Relaxed structures from a DFT study of Mg on Zr's site next to N on O's site in ZrO2 (P21/c)

They can include metastable forms and reference structures, such as a clean host or a free molecule. Learned potentials proposed many of the starting structures, and made any amorphous part.

A periodic cell (MgNO95Zr47, charge +2, net moment 1 μB), relaxed in HSE06:
144
Lattice="-4.2653 -10.3944 -5.2491 4.2653 -10.3944 5.2491 -11.1837 5.1972 5.2491" pbc="T T T"
Zr -3.351 -10.151 -3.716
O -4.941 -9.066 -2.743
O -4.481 -11.715 -2.499
O -4.48 -6.553 -2.526
O -7.723 -9.449 -1.915
O -2.625 -4.284 -1.859
O -2.631 -14.724 -1.819
O -2.601 -9.486 -1.835
Zr -6.075 -5.478 -1.563
Zr -6.049 -10.602 -1.539
Zr -3.824 -13.206 -1.099
Zr -8.967 -8.026 -1.104
Zr -3.809 -8.008 -1.097
O -2.083 -17.397 -0.881
O -7.265 -12.056 -0.778
O -2.117 -12.109 -0.802
O -12.399 -6.92 -0.799
O -7.276 -6.889 -0.769
O -2.101 -6.881 -0.757
O -0.107 -19.446 -0.057
O -5.388 -14.337 -0.119
O -0.214 -14.299 -0.13
O -10.524 -9.136 -0.114
O -5.355 -9.13 -0.121
O -0.251 -9.132 -0.103
O -5.42 -3.968 -0.136
O -10.525 -3.929 -0.111
O -0.253 -3.918 -0.133
O -4.917 -11.661 0.118
O -10.075 -6.466 0.124
O -4.923 -6.467 0.103
O -8.164 -8.736 0.743
O -3.033 -3.445 0.686
O -3.07 -13.89 0.794
O -3.014 -8.684 0.804
O -13.28 -3.485 0.81
O -8.192 -3.519 0.78
Zr -1.308 -18.024 1.057
Zr -6.488 -12.758 1.098
Zr -1.383 -12.796 1.079
Zr -11.639 -7.587 1.094
Zr -6.489 -7.577 1.095
Zr -1.352 -7.533 1.098
Zr -11.614 -2.381 1.119
Zr -6.51 -2.386 1.11
Zr -1.291 -2.372 1.12
Zr 0.784 -10.212 1.399
Zr 0.917 -15.375 1.51
Zr -9.391 -10.167 1.525
Zr -4.24 -10.171 1.516
Zr -9.401 -4.99 1.538
Zr -4.253 -4.95 1.492
Zr 0.915 -4.974 1.522
Zr -4.251 0.201 1.512
Zr -4.264 -15.365 1.555
O -2.579 -16.555 1.801
O -2.519 -11.253 1.819
O -12.838 -6.096 1.83
O -2.558 -6.06 1.816
O -2.543 -0.928 1.811
O -7.699 -11.306 1.867
O -7.727 -6.155 1.897
O -7.697 -0.916 1.856
O -0.71 -14.297 2.48
O -5.831 -14.245 2.519
O -10.968 -9.068 2.508
O -5.794 -9.048 2.508
O -10.958 -3.874 2.526
O -5.824 -3.859 2.49
O -0.676 -3.82 2.491
O -5.83 1.321 2.516
O -0.396 -9.063 2.618
O -5.371 -16.931 2.747
O -0.263 -11.759 2.724
O -5.345 -11.714 2.743
O -10.511 -6.54 2.746
O -5.348 -6.51 2.722
O -5.363 -1.325 2.746
O -10.5 -11.691 2.752
O -0.268 -6.484 2.75
O -10.504 -1.353 2.767
O -3.487 -14.699 3.393
N 2.284 -11.059 3.354
O -3.45 -9.47 3.404
O -8.584 -9.421 3.376
O -8.631 -4.279 3.419
O -3.484 -4.243 3.357
O -8.64 0.877 3.426
O -8.689 -14.746 3.459
Zr -6.943 -15.811 3.742
Zr -12.08 -10.599 3.708
Zr -6.908 -10.599 3.712
Zr -1.8 -10.629 3.744
Zr -12.102 -5.429 3.685
Zr -6.929 -5.408 3.726
Zr -1.831 -5.367 3.711
Zr -12.092 -0.214 3.721
Zr -6.938 -0.229 3.744
Zr 0.312 -13.301 4.096
Zr -4.669 -7.99 4.126
Zr -4.696 -2.792 4.149
Zr -9.847 2.374 4.136
Zr -4.701 -13.22 4.153
Zr -9.788 -13.143 4.165
O 2.017 -11.969 4.243
Zr -9.819 -8.016 4.155
Zr -9.834 -2.818 4.16
Zr 0.35 -7.85 4.261
O -2.988 -12.098 4.457
O -8.111 -12.049 4.485
O -2.971 -6.882 4.459
O -8.143 -1.734 4.492
O -8.207 -6.762 4.638
O -6.262 -9.098 5.134
O -6.253 -3.929 5.117
O -1.146 -9.123 5.157
O -10.992 -6.458 5.341
O -5.784 -6.464 5.321
O -0.666 -11.679 5.356
O -10.979 -11.625 5.353
O -5.779 -11.645 5.37
O -0.654 -6.473 5.377
O -10.948 -1.27 5.385
O -5.808 -1.268 5.378
O -10.939 3.903 5.388
O 1.277 -8.817 5.866
O -9.034 -8.737 6.005
O -3.949 -8.686 6.044
O -3.91 -3.497 6.019
O -9.087 1.695 6.038
O -9.065 -3.612 6.149
Zr -7.283 -7.647 6.326
Zr -2.265 -7.594 6.386
Zr -7.352 -2.39 6.378
Zr -5.113 -4.974 6.741
Zr -5.117 -10.197 6.787
O -8.577 -11.301 7.107
O -3.408 -6.069 7.078
O -8.576 -0.901 7.077
O -8.859 -6.366 7.353
O -6.625 -3.814 7.733
O -6.702 -9.105 7.756
O -6.207 -6.584 7.889
Mg -7.03 -5.234 9.09

A periodic cell (MgNO95Zr47, charge +1), relaxed in HSE06:
144
Lattice="-4.2653 -10.3944 -5.2491 4.2653 -10.3944 5.2491 -11.1837 5.1972 5.2491" pbc="T T T"
Zr -3.347 -10.158 -3.721
O -4.939 -9.067 -2.745
O -4.484 -11.71 -2.509
O -4.476 -6.556 -2.522
O -7.727 -9.453 -1.908
O -2.614 -4.289 -1.862
O -2.636 -14.725 -1.819
O -2.601 -9.49 -1.833
Zr -6.06 -5.462 -1.56
Zr -6.05 -10.604 -1.542
Zr -3.828 -13.205 -1.111
Zr -8.962 -8.027 -1.103
Zr -3.802 -8.01 -1.096
O -2.078 -17.409 -0.89
O -7.268 -12.059 -0.779
O -2.12 -12.105 -0.804
O -12.392 -6.913 -0.796
O -7.267 -6.889 -0.777
O -2.093 -6.894 -0.76
O -0.108 -19.457 -0.059
O -5.388 -14.34 -0.13
O -0.22 -14.31 -0.133
O -10.523 -9.137 -0.114
O -5.358 -9.129 -0.124
O -0.247 -9.134 -0.088
O -5.412 -3.958 -0.134
O -10.522 -3.933 -0.111
O -0.247 -3.917 -0.144
O -4.923 -11.661 0.113
O -10.068 -6.467 0.128
O -4.919 -6.464 0.103
O -8.167 -8.731 0.749
O -3.026 -3.445 0.687
O -3.074 -13.891 0.785
O -3.02 -8.685 0.807
O -13.276 -3.496 0.805
O -8.194 -3.52 0.78
Zr -1.307 -18.027 1.057
Zr -6.492 -12.762 1.095
Zr -1.383 -12.795 1.077
Zr -11.639 -7.581 1.099
Zr -6.488 -7.574 1.092
Zr -1.33 -7.564 1.103
Zr -11.614 -2.382 1.121
Zr -6.509 -2.389 1.106
Zr -1.308 -2.347 1.079
Zr -4.255 -15.369 1.544
Zr 0.915 -15.376 1.509
Zr 0.853 -10.274 1.49
Zr -9.396 -10.17 1.526
Zr -4.248 -10.17 1.517
Zr -9.401 -4.989 1.542
Zr 0.908 -4.964 1.517
Zr -4.245 -4.948 1.486
Zr -4.258 0.2 1.509
O -2.566 -16.546 1.794
O -2.548 -11.265 1.82
O -12.831 -6.094 1.836
O -2.551 -6.067 1.809
O -2.552 -0.924 1.82
O -7.702 -11.309 1.861
O -7.719 -6.143 1.883
O -7.699 -0.914 1.856
O -0.699 -14.3 2.474
O -5.821 -14.249 2.511
O -10.971 -9.065 2.508
O -5.804 -9.046 2.505
O -10.957 -3.875 2.532
O -5.821 -3.86 2.491
O -0.678 -3.811 2.473
O -5.829 1.322 2.517
O -0.432 -9.062 2.63
O -5.361 -16.933 2.745
O -0.309 -11.779 2.712
O -5.355 -11.716 2.744
O -5.347 -6.512 2.723
O -0.258 -6.488 2.747
O -5.365 -1.327 2.75
O -10.503 -11.694 2.755
O -10.508 -6.537 2.753
O -10.504 -1.354 2.771
N 2.172 -10.882 3.284
O -8.644 -14.717 3.44
O -3.482 -14.699 3.39
O -3.462 -9.471 3.407
O -8.595 -9.437 3.378
O -8.63 -4.288 3.425
O -3.482 -4.246 3.353
O -8.64 0.88 3.426
Zr -6.933 -15.812 3.738
Zr -12.083 -10.606 3.708
Zr -6.916 -10.601 3.718
Zr -1.806 -10.627 3.739
Zr -12.09 -5.42 3.712
Zr -6.926 -5.413 3.727
Zr -1.827 -5.374 3.698
Zr -12.09 -0.22 3.722
Zr -6.943 -0.233 3.745
Zr 0.355 -13.265 4.089
Zr -4.7 -13.221 4.15
Zr -4.678 -7.993 4.131
Zr -4.699 -2.797 4.15
Zr -9.847 2.385 4.132
Zr -9.794 -13.165 4.162
O 1.908 -11.879 4.24
Zr -9.822 -8.017 4.161
Zr 0.353 -7.875 4.247
Zr -9.84 -2.833 4.184
O -8.117 -12.051 4.488
O -3.004 -12.096 4.457
O -2.973 -6.882 4.458
O -8.143 -1.735 4.491
O -8.184 -6.798 4.596
O -6.257 -9.108 5.131
O -6.254 -3.932 5.12
O -1.15 -9.123 5.161
O -5.785 -6.463 5.331
O -5.782 -11.652 5.374
O -0.699 -11.668 5.365
O -10.979 -11.633 5.355
O -10.985 -6.472 5.355
O -0.647 -6.48 5.368
O -10.947 -1.267 5.388
O -5.807 -1.271 5.379
O -10.94 3.905 5.38
O 1.268 -8.805 5.883
O -9.037 -8.741 6.006
O -3.946 -8.686 6.045
O -3.907 -3.503 6.011
O -9.087 1.704 6.04
O -9.069 -3.584 6.153
Zr -7.297 -7.622 6.35
Zr -2.26 -7.593 6.38
Zr -7.363 -2.395 6.381
Zr -5.121 -10.195 6.786
Zr -5.115 -4.975 6.756
O -8.577 -11.309 7.107
O -3.402 -6.074 7.08
O -8.572 -0.886 7.072
O -8.774 -6.321 7.261
O -6.612 -3.815 7.741
O -6.701 -9.098 7.751
O -6.18 -6.577 7.905
Mg -7.155 -5.262 9.075

A periodic cell (MgNO95Zr47, net moment 1 μB), relaxed in HSE06:
144
Lattice="-4.2653 -10.3944 -5.2491 4.2653 -10.3944 5.2491 -11.1837 5.1972 5.2491" pbc="T T T"
Zr -3.379 -10.168 -3.747
O -4.939 -9.075 -2.738
O -4.473 -11.738 -2.47
O -4.487 -6.548 -2.513
O -7.747 -9.499 -1.863
O -2.592 -14.687 -1.844
O -2.607 -9.486 -1.85
O -2.644 -4.348 -1.836
Zr -6.047 -10.605 -1.534
Zr -6.064 -5.44 -1.54
Zr -3.795 -13.22 -1.075
Zr -8.964 -8.028 -1.101
Zr -3.81 -8.019 -1.104
O -2.098 -17.268 -0.773
O -7.256 -12.079 -0.8
O -2.115 -12.077 -0.775
O -12.448 -6.866 -0.777
O -7.273 -6.881 -0.768
O -2.104 -6.904 -0.786
O -0.173 -19.463 -0.072
O -5.378 -14.329 -0.125
O -0.218 -14.299 -0.124
O -10.535 -9.128 -0.121
O -5.386 -9.129 -0.129
O -0.24 -9.103 -0.122
O -10.514 -3.935 -0.122
O -5.369 -3.934 -0.139
O -0.26 -3.925 -0.117
O -4.935 -11.658 0.129
O -10.09 -6.473 0.125
O -4.924 -6.451 0.116
O -2.994 -3.383 0.658
O -3.045 -13.904 0.784
O -8.182 -8.717 0.756
O -3.063 -8.681 0.793
O -13.297 -3.529 0.777
O -8.171 -3.53 0.77
Zr -1.323 -17.984 1.085
Zr -6.503 -12.773 1.098
Zr -1.363 -12.752 1.094
Zr -11.664 -7.573 1.102
Zr -6.489 -7.57 1.098
Zr -1.352 -7.568 1.09
Zr -11.63 -2.382 1.102
Zr -6.49 -2.378 1.1
Zr -1.252 -2.425 1.19
Zr -4.256 -15.382 1.528
Zr 0.918 -15.382 1.513
Zr -9.405 -10.159 1.53
Zr -4.27 -10.171 1.523
Zr -9.4 -4.984 1.528
Zr 0.93 -4.995 1.52
Zr -4.219 -4.937 1.491
Zr -4.239 0.211 1.51
Zr 0.852 -10.134 1.589
O -2.556 -16.503 1.847
O -2.592 -11.292 1.836
O -12.863 -6.108 1.849
O -2.529 -6.048 1.806
O -2.505 -0.899 1.757
O -7.71 -11.3 1.851
O -7.735 -6.164 1.903
O -7.7 -0.911 1.852
O -5.817 -14.254 2.501
O -0.679 -14.261 2.49
O -0.707 -9.064 2.498
O -10.973 -9.05 2.504
O -5.829 -9.04 2.505
O -10.958 -3.875 2.507
O -5.8 -3.861 2.484
O -0.644 -3.865 2.52
O -5.819 1.333 2.501
O -0.321 -11.733 2.748
O -5.348 -6.501 2.726
O -0.222 -6.535 2.748
O -5.365 -1.328 2.741
O -5.363 -16.927 2.755
O -10.504 -11.7 2.753
O -5.377 -11.72 2.753
O -10.521 -6.522 2.762
O -10.509 -1.346 2.754
O -3.446 -4.244 3.344
O -8.612 -14.671 3.395
O -3.481 -14.682 3.402
O -3.508 -9.488 3.409
O 1.671 -9.452 3.365
O -8.607 -9.419 3.389
O -8.603 -4.258 3.367
O -8.645 0.927 3.413
O 2.218 -12.086 3.576
Zr -6.94 -15.816 3.725
Zr -12.069 -10.604 3.731
Zr -6.941 -10.611 3.728
Zr -1.823 -10.604 3.736
Zr -12.087 -5.406 3.726
Zr -6.93 -5.411 3.729
Zr -1.778 -5.426 3.73
Zr -12.088 -0.23 3.727
Zr -6.951 -0.213 3.732
Zr -4.697 -13.218 4.148
Zr 0.383 -13.239 4.062
Zr -4.693 -8 4.141
Zr 0.495 -8.038 4.143
Zr -4.686 -2.812 4.143
Zr -9.905 2.437 4.132
Zr -9.836 -13.213 4.152
Zr -9.837 -7.99 4.183
Zr -9.832 -2.835 4.153
O -2.989 -6.887 4.446
O -8.141 -12.063 4.481
O -2.999 -12.086 4.48
O -8.151 -1.689 4.484
O -8.213 -6.744 4.654
O -6.26 -9.127 5.135
O -1.108 -9.139 5.129
O -6.251 -3.934 5.115
O -5.789 -6.469 5.338
O -5.795 -11.66 5.377
O -0.637 -11.674 5.354
O -10.945 -11.634 5.366
O -0.669 -6.459 5.38
O -10.973 -6.444 5.394
O -10.949 -1.265 5.374
O -5.807 -1.265 5.373
O -11.065 3.906 5.389
O -9.04 -8.75 6.012
O -3.926 -8.7 6.024
O 1.225 -8.696 6.029
O -9.023 -3.61 6.005
O -3.915 -3.512 6.005
O -9.105 1.705 6.025
Zr -7.303 -7.613 6.372
Zr -2.221 -7.579 6.35
Zr -7.357 -2.392 6.358
Zr -5.12 -10.18 6.787
Zr -5.145 -4.985 6.79
O -8.577 -11.315 7.1
O -3.425 -6.105 7.09
O -8.584 -0.928 7.098
N -8.906 -6.554 7.512
O -6.665 -3.825 7.742
O -6.706 -9.087 7.769
O -6.265 -6.517 7.919
Mg -7.704 -5.159 9.019

A periodic cell (MgNO95Zr47, charge +2, net moment 1 μB), relaxed in DD-r2SCAN (20.6% exact exchange):
144
Lattice="-4.2734 -10.3983 -5.2344 4.2734 -10.3983 5.2344 -11.1317 5.1992 5.2344" pbc="T T T"
Zr -3.358 -10.164 -3.705
O -4.946 -9.069 -2.729
O -4.471 -11.724 -2.499
O -4.471 -6.559 -2.523
O -7.725 -9.476 -1.889
O -2.652 -14.761 -1.789
O -2.622 -9.52 -1.805
O -2.641 -4.31 -1.834
Zr -6.063 -5.477 -1.557
Zr -6.038 -10.605 -1.532
Zr -3.82 -13.209 -1.097
Zr -8.949 -8.026 -1.099
Zr -3.804 -8.009 -1.094
O -2.062 -17.434 -0.902
O -7.232 -12.086 -0.791
O -2.096 -12.145 -0.823
O -12.346 -6.956 -0.818
O -7.242 -6.916 -0.785
O -2.082 -6.912 -0.775
O -0.115 -19.464 -0.053
O -5.382 -14.347 -0.111
O -0.223 -14.311 -0.122
O -10.503 -9.145 -0.106
O -5.349 -9.138 -0.114
O -0.26 -9.14 -0.097
O -5.411 -3.973 -0.129
O -10.505 -3.936 -0.104
O -0.259 -3.925 -0.127
O -4.895 -11.665 0.112
O -10.04 -6.469 0.119
O -4.903 -6.469 0.099
O -3.034 -3.436 0.701
O -3.079 -13.87 0.815
O -8.156 -8.72 0.761
O -3.024 -8.664 0.825
O -13.262 -3.46 0.834
O -8.181 -3.502 0.796
Zr -1.299 -18.04 1.055
Zr -6.465 -12.771 1.098
Zr -1.375 -12.81 1.077
Zr -11.601 -7.599 1.093
Zr -6.465 -7.589 1.093
Zr -1.343 -7.546 1.098
Zr -11.577 -2.389 1.117
Zr -6.487 -2.395 1.108
Zr -1.285 -2.377 1.114
Zr 0.782 -10.224 1.396
Zr -4.25 -15.379 1.55
Zr 0.916 -15.389 1.508
Zr -9.361 -10.179 1.522
Zr -4.223 -10.183 1.512
Zr -9.372 -5 1.534
Zr -4.237 -4.962 1.491
Zr 0.913 -4.984 1.519
Zr -4.238 0.193 1.512
O -2.55 -16.543 1.775
O -7.653 -11.289 1.843
O -2.478 -11.229 1.79
O -12.775 -6.074 1.802
O -2.526 -6.043 1.793
O -7.652 -0.895 1.829
O -2.519 -0.914 1.794
O -7.686 -6.142 1.876
O -5.814 -14.252 2.52
O -0.707 -14.301 2.481
O -10.936 -9.073 2.509
O -5.775 -9.053 2.506
O -10.926 -3.876 2.525
O -5.805 -3.861 2.489
O -0.673 -3.824 2.491
O -5.812 1.321 2.515
O -0.399 -9.073 2.613
O -5.339 -16.942 2.735
O -0.237 -11.767 2.715
O -10.454 -11.702 2.74
O -5.31 -11.724 2.73
O -10.465 -6.549 2.735
O -5.317 -6.518 2.712
O -0.249 -6.496 2.737
O -5.333 -1.332 2.735
O -10.457 -1.357 2.753
O -3.481 -14.731 3.403
N 2.289 -11.061 3.36
O -3.448 -9.505 3.418
O -8.562 -9.448 3.388
O -8.609 -4.301 3.424
O -3.479 -4.273 3.371
O -8.623 0.848 3.439
O -8.678 -14.788 3.479
Zr -6.911 -15.815 3.733
Zr -12.033 -10.603 3.7
Zr -6.872 -10.602 3.703
Zr -1.777 -10.63 3.734
Zr -12.054 -5.429 3.676
Zr -6.895 -5.407 3.717
Zr -1.808 -5.369 3.702
Zr -12.043 -0.212 3.712
Zr -6.905 -0.228 3.736
Zr 0.326 -13.303 4.091
Zr -4.673 -13.223 4.141
Zr -9.779 -8.017 4.146
Zr -4.642 -7.992 4.116
Zr -9.793 -2.816 4.148
Zr -4.669 -2.791 4.14
Zr -9.804 2.376 4.125
Zr -9.75 -13.148 4.153
O 2.062 -12.011 4.221
Zr 0.372 -7.857 4.243
O -8.052 -12.086 4.449
O -2.942 -12.132 4.421
O -2.929 -6.912 4.428
O -8.089 -1.757 4.463
O -8.161 -6.777 4.617
O -6.233 -9.107 5.125
O -1.128 -9.13 5.146
O -6.223 -3.936 5.109
O -5.734 -11.65 5.349
O -0.635 -11.683 5.337
O -10.921 -11.634 5.333
O -10.935 -6.463 5.322
O -5.744 -6.468 5.306
O -0.625 -6.476 5.356
O -10.89 -1.273 5.365
O -5.765 -1.271 5.36
O -10.877 3.904 5.367
O 1.283 -8.806 5.869
O -9.004 -8.719 6.011
O -3.934 -8.667 6.049
O -3.896 -3.476 6.028
O -9.057 1.717 6.046
O -9.03 -3.6 6.145
Zr -7.244 -7.652 6.317
Zr -2.234 -7.602 6.368
Zr -7.309 -2.401 6.363
Zr -5.076 -4.985 6.723
Zr -5.081 -10.207 6.768
O -3.354 -6.048 7.039
O -8.511 -0.882 7.039
O -8.509 -11.283 7.067
O -8.782 -6.337 7.333
O -6.661 -9.106 7.741
O -6.586 -3.82 7.718
O -6.156 -6.589 7.87
Mg -6.964 -5.239 9.069

A periodic cell (MgNO95Zr47, charge +1), relaxed in DD-r2SCAN (20.6% exact exchange):
144
Lattice="-4.2734 -10.3983 -5.2344 4.2734 -10.3983 5.2344 -11.1317 5.1992 5.2344" pbc="T T T"
Zr -3.354 -10.17 -3.709
O -4.944 -9.07 -2.73
O -4.475 -11.718 -2.507
O -4.467 -6.561 -2.518
O -7.728 -9.478 -1.882
O -2.657 -14.76 -1.789
O -2.621 -9.522 -1.802
O -2.629 -4.309 -1.836
Zr -6.049 -5.461 -1.553
Zr -6.039 -10.607 -1.534
Zr -3.825 -13.208 -1.107
Zr -8.945 -8.027 -1.097
Zr -3.798 -8.01 -1.092
O -2.059 -17.444 -0.909
O -7.237 -12.086 -0.79
O -2.099 -12.14 -0.823
O -12.341 -6.946 -0.812
O -7.235 -6.915 -0.791
O -2.075 -6.922 -0.777
O -0.116 -19.474 -0.054
O -5.382 -14.35 -0.121
O -0.23 -14.322 -0.123
O -10.503 -9.146 -0.105
O -5.352 -9.136 -0.115
O -0.255 -9.143 -0.081
O -5.405 -3.963 -0.126
O -10.502 -3.939 -0.103
O -0.255 -3.922 -0.136
O -4.902 -11.666 0.109
O -10.033 -6.47 0.124
O -4.899 -6.465 0.1
O -3.028 -3.433 0.702
O -3.083 -13.873 0.806
O -8.158 -8.715 0.768
O -3.03 -8.664 0.829
O -13.257 -3.472 0.829
O -8.184 -3.503 0.796
Zr -1.298 -18.043 1.056
Zr -6.468 -12.774 1.096
Zr -1.375 -12.808 1.077
Zr -11.602 -7.592 1.1
Zr -6.465 -7.584 1.092
Zr -1.323 -7.575 1.103
Zr -11.577 -2.389 1.12
Zr -6.486 -2.396 1.105
Zr -1.302 -2.351 1.075
Zr -4.241 -15.383 1.54
Zr 0.914 -15.389 1.508
Zr 0.85 -10.281 1.486
Zr -9.366 -10.182 1.524
Zr -4.233 -10.182 1.514
Zr -9.372 -4.998 1.539
Zr -4.229 -4.958 1.485
Zr 0.907 -4.974 1.515
Zr -4.245 0.192 1.509
O -2.539 -16.535 1.771
O -7.657 -11.293 1.84
O -2.512 -11.242 1.792
O -12.77 -6.072 1.81
O -2.52 -6.05 1.787
O -7.655 -0.894 1.832
O -2.53 -0.911 1.807
O -7.677 -6.128 1.863
O -5.804 -14.255 2.512
O -0.697 -14.306 2.475
O -10.939 -9.07 2.51
O -5.786 -9.05 2.505
O -10.926 -3.876 2.532
O -5.802 -3.861 2.492
O -0.676 -3.814 2.475
O -5.812 1.322 2.517
O -0.438 -9.07 2.625
O -5.33 -16.944 2.733
O -0.289 -11.789 2.703
O -10.458 -11.704 2.745
O -5.321 -11.725 2.732
O -10.463 -6.545 2.743
O -5.316 -6.519 2.714
O -0.239 -6.499 2.735
O -5.335 -1.333 2.74
O -10.457 -1.357 2.758
N 2.177 -10.872 3.288
O -3.477 -14.73 3.4
O -8.574 -9.463 3.391
O -3.46 -9.504 3.421
O -8.608 -4.309 3.432
O -3.476 -4.274 3.366
O -8.622 0.854 3.439
O -8.629 -14.753 3.458
Zr -6.9 -15.816 3.73
Zr -12.037 -10.609 3.701
Zr -6.881 -10.603 3.711
Zr -1.786 -10.628 3.73
Zr -12.043 -5.421 3.704
Zr -6.892 -5.411 3.718
Zr -1.804 -5.375 3.691
Zr -12.041 -0.217 3.714
Zr -6.91 -0.231 3.738
Zr 0.366 -13.266 4.083
Zr -4.673 -13.224 4.139
Zr -4.653 -7.994 4.122
Zr -4.672 -2.796 4.142
Zr -9.804 2.388 4.123
Zr -9.756 -13.17 4.151
O 1.94 -11.9 4.223
Zr -9.783 -8.018 4.152
Zr 0.374 -7.884 4.229
Zr -9.799 -2.83 4.172
O -2.96 -12.128 4.424
O -2.933 -6.909 4.428
O -8.06 -12.084 4.456
O -8.089 -1.758 4.463
O -8.135 -6.815 4.573
O -6.228 -9.116 5.124
O -6.225 -3.938 5.114
O -1.132 -9.131 5.151
O -0.669 -11.673 5.347
O -10.922 -11.641 5.336
O -10.929 -6.476 5.338
O -5.745 -6.466 5.316
O -0.618 -6.483 5.347
O -5.738 -11.656 5.354
O -10.891 -1.268 5.369
O -5.766 -1.273 5.362
O -10.88 3.906 5.36
O 1.275 -8.796 5.885
O -9.007 -8.723 6.012
O -3.891 -3.484 6.019
O -9.057 1.727 6.049
O -3.929 -8.668 6.051
O -9.036 -3.569 6.153
Zr -7.257 -7.627 6.34
Zr -2.229 -7.601 6.363
Zr -7.319 -2.405 6.368
Zr -5.078 -4.985 6.74
Zr -5.085 -10.205 6.768
O -3.349 -6.054 7.042
O -8.507 -0.866 7.035
O -8.51 -11.29 7.069
O -8.701 -6.29 7.238
O -6.66 -9.099 7.737
O -6.571 -3.82 7.727
O -6.129 -6.581 7.887
Mg -7.094 -5.267 9.054

A periodic cell (MgNO95Zr47, net moment 1 μB), relaxed in DD-r2SCAN (20.6% exact exchange):
144
Lattice="-4.2734 -10.3983 -5.2344 4.2734 -10.3983 5.2344 -11.1317 5.1992 5.2344" pbc="T T T"
Zr -3.386 -10.178 -3.735
O -4.942 -9.077 -2.724
O -4.463 -11.743 -2.471
O -4.475 -6.552 -2.509
O -2.607 -14.715 -1.82
O -7.745 -9.524 -1.84
O -2.622 -9.513 -1.822
O -2.651 -4.362 -1.816
Zr -6.034 -10.606 -1.528
Zr -6.049 -5.436 -1.534
Zr -3.79 -13.22 -1.073
Zr -8.943 -8.028 -1.098
Zr -3.804 -8.017 -1.1
O -2.081 -17.295 -0.785
O -7.222 -12.106 -0.813
O -2.093 -12.107 -0.791
O -12.399 -6.891 -0.79
O -7.239 -6.904 -0.784
O -2.085 -6.928 -0.8
O -0.18 -19.476 -0.066
O -5.37 -14.338 -0.119
O -0.225 -14.308 -0.116
O -10.512 -9.134 -0.114
O -5.377 -9.136 -0.122
O -0.244 -9.111 -0.111
O -10.492 -3.94 -0.115
O -5.36 -3.938 -0.131
O -0.265 -3.929 -0.113
O -4.912 -11.662 0.122
O -10.052 -6.476 0.121
O -4.902 -6.453 0.111
O -2.992 -3.375 0.672
O -3.05 -13.887 0.801
O -8.167 -8.705 0.768
O -3.067 -8.662 0.812
O -13.272 -3.51 0.795
O -8.158 -3.517 0.782
Zr -1.314 -17.997 1.085
Zr -6.478 -12.785 1.096
Zr -1.353 -12.764 1.094
Zr -11.625 -7.582 1.101
Zr -6.464 -7.58 1.095
Zr -1.342 -7.577 1.09
Zr -11.592 -2.389 1.1
Zr -6.466 -2.386 1.098
Zr -1.245 -2.427 1.181
Zr -4.238 -15.394 1.524
Zr 0.92 -15.394 1.51
Zr -9.372 -10.169 1.526
Zr -4.253 -10.181 1.518
Zr -9.369 -4.992 1.524
Zr 0.93 -5.003 1.517
Zr -4.201 -4.947 1.488
Zr -4.223 0.205 1.507
Zr 0.856 -10.146 1.592
O -2.479 -0.884 1.738
O -2.523 -16.487 1.824
O -7.667 -11.287 1.83
O -2.56 -11.274 1.812
O -12.803 -6.09 1.827
O -2.497 -6.031 1.783
O -7.655 -0.894 1.83
O -7.694 -6.154 1.885
O -5.798 -14.26 2.501
O -0.671 -14.265 2.491
O -10.938 -9.054 2.505
O -0.698 -9.068 2.499
O -5.808 -9.043 2.503
O -10.924 -3.876 2.507
O -5.781 -3.863 2.484
O -0.64 -3.864 2.517
O -5.799 1.333 2.501
O -5.33 -16.936 2.741
O -10.457 -11.709 2.742
O -5.344 -11.728 2.739
O -0.304 -11.74 2.74
O -5.314 -6.506 2.714
O -0.202 -6.541 2.735
O -10.461 -1.349 2.742
O -5.332 -1.332 2.73
O -10.473 -6.527 2.752
O -8.589 -14.698 3.405
O -3.472 -14.71 3.41
O -3.502 -9.517 3.42
O 1.673 -9.473 3.371
O -8.578 -9.436 3.392
O -8.576 -4.275 3.37
O -3.437 -4.267 3.353
O -8.62 0.906 3.422
O 2.232 -12.092 3.594
Zr -6.903 -15.818 3.715
Zr -12.019 -10.605 3.723
Zr -6.905 -10.612 3.718
Zr -1.802 -10.606 3.728
Zr -12.037 -5.404 3.719
Zr -6.893 -5.408 3.719
Zr -1.756 -5.424 3.72
Zr -12.037 -0.226 3.718
Zr -6.916 -0.21 3.724
Zr -9.797 -13.217 4.141
Zr -4.668 -13.22 4.136
Zr 0.401 -13.238 4.057
Zr -4.663 -8 4.129
Zr 0.509 -8.038 4.134
Zr -9.789 -2.834 4.142
Zr -4.658 -2.809 4.134
Zr -9.86 2.441 4.121
Zr -9.795 -7.99 4.173
O -2.957 -12.115 4.45
O -2.947 -6.912 4.416
O -8.088 -12.087 4.453
O -8.097 -1.71 4.458
O -8.166 -6.753 4.637
O -6.227 -9.135 5.125
O -1.092 -9.146 5.121
O -6.218 -3.94 5.108
O -0.61 -11.678 5.337
O -10.887 -11.64 5.347
O -5.745 -6.472 5.32
O -5.75 -11.665 5.357
O -0.638 -6.462 5.359
O -10.913 -6.447 5.38
O -10.889 -1.266 5.355
O -5.763 -1.266 5.355
O -11.002 3.909 5.366
O -9 -8.743 6.006
O -3.906 -8.684 6.025
O 1.229 -8.679 6.033
O -8.981 -3.606 6.001
O -3.896 -3.496 6.008
O -9.071 1.725 6.029
Zr -2.188 -7.588 6.334
Zr -7.31 -2.401 6.344
Zr -7.256 -7.624 6.355
Zr -5.08 -10.191 6.768
Zr -5.107 -4.993 6.774
O -8.511 -11.302 7.067
O -3.375 -6.09 7.054
O -8.519 -0.913 7.063
N -8.846 -6.567 7.506
O -6.626 -3.83 7.729
O -6.661 -9.09 7.752
O -6.215 -6.522 7.896
Mg -7.652 -5.167 9.009
